H2S adsorbed on bare Si0.5Ge0.5(100), with buckled dimers (p(2×2)), coverage 0.82 per nm², reacted: split into SH (on Si) and H (on Ge), 1 S-H bond opened
functional: ωB97M-V//r²SCAN+rVV10
remark: the same calculation in r2SCAN+rVV10 missed its lab check; one random arrangement of the alloy; other products may be lower
energy change on reactive adsorption of the gas-phase molecule (negative if exothermic): -2.28 eV

hydroxylated monoclinic HfO2(-111) (2.3 terminal OH and 2.3 bridging OH per nm²) with adsorbed CF2, coverage 0.76 per nm², reacted: split into CHF (with H from the surface, on O) and F (on Hf), 1 C-F bond opened
functional: ωB97M-V//r²SCAN+rVV10
remark: not checked against measurements; other products may be lower
energy change on reactive adsorption of the gas-phase molecule (negative if exothermic): -2.65 eV

PCl3 adsorbed on bare α-Al2O3(0001), coverage 0.73 per nm², reacted: split into P (on O) and 3 × Cl (on Al), 3 P-Cl bonds opened
functional: r²SCAN+rVV10
remark: not checked against measurements; other products may be lower
energy change on reactive adsorption of the gas-phase molecule (negative if exothermic): -4.76 eV

adsorbed WF6 on a bare β-Ga2O3 (010) surface, coverage 0.73 per nm², reacted: split into WF5 (on Ga and O) and F (on Ga), 1 W-F bond opened
functional: HSE06-D3//r²SCAN+rVV10
remark: not checked against measurements; the surface is metastable, as it has a lower form; other products may be lower
energy change on reactive adsorption of the gas-phase molecule (negative if exothermic): -3.52 eV

adsorbed CH4 on a bare β-Si3N4 (0001) surface, coverage 0.67 per nm², reacted: split into CH3 (on Si) and H (on N), 1 C-H bond opened
functional: HSE06-D3//r²SCAN+rVV10
remark: not checked against measurements; the surface is metastable, as it has a lower form; other products may be lower
energy change on reactive adsorption of the gas-phase molecule (negative if exothermic): -1.95 eV

GaMe3 adsorbed on amorphous InGaZnO4 with 6.9 OH per nm², coverage 0.86 per nm², reacted: split into GaC2H6 (on O) and CH3 (on Ga), 1 Ga-C bond opened
functional: RPBE-D3//r²SCAN+rVV10
remark: not checked against measurements; one small patch, and a learned potential made the glass; the surface is metastable, as it has a lower form; other products may be lower
energy change on reactive adsorption of the gas-phase molecule (negative if exothermic): -2.01 eV

AlMe3 adsorbed on α-cristobalite SiO2(101) with 4.9 Cl per nm², coverage 0.61 per nm², reacted: split into AlC2H6Cl (with Cl from the surface, unbound) and CH3 (on Si), 1 Al-C bond opened
functional: HSE06-D3//r²SCAN+rVV10
remark: not checked against measurements; counts from the monomer, though the vapour can be largely dimers; other products may be lower
energy change on reactive adsorption of the gas-phase molecule (negative if exothermic): -1.54 eV

SiH2Cl2 adsorbed on chlorinated rutile TiO2(110) with 2.6 terminal and 2.6 bridging Cl per nm², coverage 0.87 per nm², reacted: split into SiHCl2 (on O) and H (on Cl), 1 Si-H bond opened
functional: RPBE-D3//r²SCAN+rVV10
remark: not checked against measurements; depends on the slab's thickness; other products may be lower
energy change on reactive adsorption of the gas-phase molecule (negative if exothermic): -0.62 eV